Calculated properties

Ge2Sb2Se5 [P-3m1], Sb vacancy, in the growth that favours it most
functional: r2SCAN+rVV10 with HSE06 band edges
remark: Its formation energy is below zero at every Fermi level, so either the crystal takes up this defect in bulk, or a competing phase that would limit it isn't listed
formation energy with Fermi level in mid gap: -1.05 eV

La3CuSnSe7 [P63], Cu vacancy, in the growth that favours it most
functional: r2SCAN+rVV10 with HSE06 band edges
remark: further charges may be stable
formation energy with Fermi level in mid gap: 0.30 eV

double perovskite strontium yttrium tantalate, O monovacancy, Wyckoff site 4e at 0.18, 0.02, 0.27, growth conditions giving the lowest defect formation energy
functional: r2SCAN with HSE06 band edges
remark: further charges may be stable
formation energy with Fermi level in mid gap: -0.75 eV

Y2SiO5 [P21/c], Al on Si's site, in the growth that favours it most
functional: r2SCAN with HSE06 band edges
remark: further charges may be stable
formation energy with Fermi level in mid gap: -0.11 eV

orthorhombic barium titanate [C2221], interstitial O, at the defect's most favorable μ limit
functional: r2SCAN with HSE06 band edges
remark: further charges may be stable
formation energy with Fermi level in mid gap: 2.69 eV

chalcopyrite AlGaN2, Al antisite on the Ga site, at the defect's most favorable μ limit
functional: r2SCAN with HSE06 band edges
formation energy with Fermi level in mid gap: -0.01 eV

LiAsSe2 [Cc], Se on As's site, in the growth that favours it most
functional: r2SCAN with HSE06 band edges
formation energy with Fermi level in mid gap: 0.57 eV

monoclinic zirconium triselenide [P21/m], F substituting for Se, Wyckoff site 2e at 0.74, 0.25, 0.45, growth conditions giving the lowest defect formation energy
functional: r2SCAN+rVV10 with HSE06 band edges
remark: further charges may be stable
formation energy with Fermi level in mid gap: 1.28 eV

Sr2Zr7O16 [R-3], O vacancy, site 6c at 0 0 0.43, in the growth that favours it most
functional: r2SCAN with HSE06 band edges
remark: further charges may be stable
formation energy with Fermi level in mid gap: -1.91 eV

t-zirconia, Si substituting for Zr, at the defect's most favorable μ limit
functional: r2SCAN with HSE06 band edges
formation energy with Fermi level in mid gap: 1.69 eV

monoclinic BaTe4O9 [C2/c], C substituting for O, 8f (0.01, 0.5, 0.06), growth conditions giving the lowest defect formation energy
functional: r2SCAN with HSE06 band edges
remark: further charges may be stable
formation energy with Fermi level in mid gap: 5.42 eV

gallium nitride, P substituting for Ga, at the defect's most favorable μ limit
functional: r2SCAN with HSE06 band edges
remark: further charges may be stable
formation energy with Fermi level in mid gap: 0.67 eV